Crystal  Case  Method  Remark  Result
hydroxylated α-Al2O3(0001), with 15.3 bridging OH per nm²  reaction (O)2AlEt* + H2O → (O)2Al(OH)* + C2H6 (co-reactant's ligand exchange; following O-H* + AlEt3 → O-AlEt2* + C2H6 and then O-H* + O-AlEt2* → (O)2AlEt* + C2H6; the grafted Al is bonded to two O and one OH of the surface), 1.37 nm² cell  transition-state theory on ωB97M-V//r2SCAN+rVV10  r2SCAN+rVV10 missed its lab check on barriers  log10 k_ads→TS (k in s⁻¹) at 300 °C 3.2; log10 k_ads→TS (k in s⁻¹) at 400 °C 4.7
β-Si3N4(0001) with 6.0 × 10¹⁴ OH/cm² and 6.0 × 10¹⁴ NH/cm²  etch step (*N)SiF3 + HCl(g) → *NH + SiClF3(g) (HCl breaking the last Si-N back bond; once the site has reacted with 2 HF), 1.50 nm² cell  transition-state theory on rev-vdW-DF2//r2SCAN+rVV10  r2SCAN+rVV10 missed its lab check on barriers; a higher saddle may lie on the way; a proton is already shared or passed in the adsorbed state; other bonds change too; the reference surface relaxed to a lower form; the surface is metastable, as it has a lower form  log10 of the elementary-step rate constant in s⁻¹ from the adsorbed state at T = 25 °C -8.4; log10 of the elementary-step rate constant in s⁻¹ from the adsorbed state at T = 250 °C 0.8; log10 of the elementary-step rate constant in s⁻¹ from the adsorbed state at T = 600 °C 5.7
hexagonal La2O3(0001) hydroxylated to 10.0 OH/nm²  reaction O-H* + La(iPrCp)3 → O-La(iPrCp)2* + iPrCpH (first ligand exchange), 1.20 nm² cell  transition-state theory on ωB97M-V//r2SCAN+rVV10  r2SCAN+rVV10 missed its lab check on barriers; a higher saddle may lie on the way; crowded by its periodic images; the products lie above the transition state  log10 k_ads→TS (k in s⁻¹) at 100 °C 0.9; log10 k_ads→TS (k in s⁻¹) at 200 °C 3.4; log10 k_ads→TS (k in s⁻¹) at 300 °C 5.0; log10 k_ads→TS (k in s⁻¹) at 400 °C 6.1
low-cristobalite SiO2(101) with 4.9 single silanol groups per square nanometre  reaction O-SbCl2* + H2O + H2O → O-SbCl(OH)* + HCl + H2O (co-reactant's ligand exchange; following O-H* + SbCl3 → O-SbCl2* + HCl; the grafted Sb is bonded to one O of the surface), 1.63 nm² cell  transition-state theory on HSE06-D3(BJ)//r2SCAN+rVV10  r2SCAN+rVV10 missed its lab check on barriers; the products lie above the transition state; the saddle may be that of another motion  log10 k_ads→TS (k in s⁻¹) at 100 °C 3.2; log10 k_ads→TS (k in s⁻¹) at 200 °C 4.9; log10 k_ads→TS (k in s⁻¹) at 300 °C 6.1; log10 k_ads→TS (k in s⁻¹) at 400 °C 6.9
clean Ge(001) 2×1  reaction In (second layer) + Ge (top layer) → In (top layer) + Ge (second layer) (direct exchange between the top two layers; the two bonded atoms swap places directly, with no adatom or vacancy to help), 2.56 nm² cell  transition-state theory on r2SCAN+rVV10  not checked against measurements; the reference surface relaxed to a lower form  log10 of the rate constant in s⁻¹ at 300 °C 5.7; log10 of the rate constant in s⁻¹ at 400 °C 6.8; log10 of the rate constant in s⁻¹ at 500 °C 7.6
Ge(100)-(2×1), with one H on each dimer atom  etch step (*Ge)2(*GeH)Ge(OH) + H2O(g) + NH3(g) → (*Ge)(*GeH)Ge(OH)2 + *GeH + NH3(g) (H2O breaking the Ge-Ge back bond, with NH3 as the proton's relay), 1.28 nm² cell  transition-state theory on HSE06-D3(BJ)//r2SCAN+rVV10 with a ωB97M-V cluster correction  r2SCAN+rVV10 missed its lab check on barriers; a barrierless path may exist  log10 of the elementary-step rate constant in s⁻¹ from the adsorbed state at T = 25 °C -20.4; log10 of the elementary-step rate constant in s⁻¹ from the adsorbed state at T = 250 °C -7.0; log10 of the elementary-step rate constant in s⁻¹ from the adsorbed state at T = 600 °C 0.2
surface-fluorinated wurtzite ZnO(10-10), θ(F) = 11.9 nm⁻²  ligand transfer F* + CH3COCl → Cl* + CH3COF, which hands Cl to a top Zn atom (originally bonded to 4 F and 1 O), 1.34 nm² cell  transition-state theory on ωB97M-V//r2SCAN+rVV10  r2SCAN+rVV10 missed its lab check on barriers; a higher saddle may lie on the way; other bonds change too; the barrier may be largely the molecule's release from another site; the surface is metastable, as it has a lower form  log10 k_ads→TS (s⁻¹) at 150 °C, adsorbed state as reactant 9.0; log10 k_ads→TS (s⁻¹) at 250 °C, adsorbed state as reactant 9.6; log10 k_ads→TS (s⁻¹) at 350 °C, adsorbed state as reactant 10.1
NH2/H-terminated AlN(10-10) (one NH2 per surface Al, one H per surface N)  etch step *Al + *NH2 + HCl(g) + H2O(g) → *Al-Cl + H2O(g) + NH3(g) (HCl turning NH2 into NH3, with H2O as the proton's relay), 0.93 nm² cell  transition-state theory on r2SCAN+rVV10  not checked against measurements; a higher saddle may lie on the way; the products lie above the transition state; the saddle covers only a later part of the step  log10 rate constant for passage from the start of the path through the transition state (s⁻¹, T = 25 °C) -9.8; log10 rate constant for passage from the start of the path through the transition state (s⁻¹, T = 250 °C) 0.0; log10 rate constant for passage from the start of the path through the transition state (s⁻¹, T = 600 °C) 5.3
clean GaN(10-10) apart from one Si atom occupying the nearest like top-layer site not bonded to the site  reaction CH3* + H* → CH4(g) (recombinative desorption) at two bonded surface atoms (Ga-CH3 and N-H), 1.32 nm² cell  transition-state theory on ωB97M-V//r2SCAN+rVV10  r2SCAN+rVV10 missed its lab check on barriers  log10 of the rate constant in s⁻¹ at 700 °C 0.4; log10 of the rate constant in s⁻¹ at 900 °C 2.6; log10 of the rate constant in s⁻¹ at 1100 °C 4.1
bare Al(111) facet  reaction Br* + H* → HBr (ligand's removal by adsorbed hydrogen; following HBr → Br* + H*), 1.10 nm² cell  transition-state theory on r2SCAN+rVV10  not checked against measurements; the products lie above the transition state  log10 k_IS→TS (k in s⁻¹, IS = start of the path) at 100 °C -1.1; log10 k_IS→TS (k in s⁻¹, IS = start of the path) at 200 °C 2.0; log10 k_IS→TS (k in s⁻¹, IS = start of the path) at 300 °C 4.0; log10 k_IS→TS (k in s⁻¹, IS = start of the path) at 400 °C 5.5
otherwise adsorbate-free GaN(11-20) surface  reaction N2H4(g) + C2H5* → N2H3* + C2H6(g) (exchange with a surface group; the molecule's H atom bonds to the surface group's C atom, and the rest of the molecule stays on the surface) at a surface Ga atom, a neighbouring N bears H, 1.14 nm² cell  transition-state theory on RPBE//r2SCAN+rVV10  not checked against measurements  log10 k_ads→TS (k in s⁻¹) at 700 °C 4.9; log10 k_ads→TS (k in s⁻¹) at 900 °C 6.3; log10 k_ads→TS (k in s⁻¹) at 1100 °C 7.4
otherwise clean Si(001)-2×1  reaction SiHCl2* → SiHCl* + Cl* (decomposition of an adsorbed fragment; the group's Cl moves to a surface Si atom that is bonded to its site, and its Si atom bonds to a surface Si atom that is bonded to its site) at neighbouring atoms of two dimers in one row (Si-SiHCl2 and Si-H), 2.36 nm² cell  transition-state theory on r2SCAN+rVV10  this method missed its lab check on barriers; the reference surface isn't in its lowest form; the reference surface relaxed to a lower form  log10 of the rate constant in s⁻¹ at 400 °C 5.3; log10 of the rate constant in s⁻¹ at 600 °C 7.1; log10 of the rate constant in s⁻¹ at 800 °C 8.2; log10 of the rate constant in s⁻¹ at 1000 °C 8.9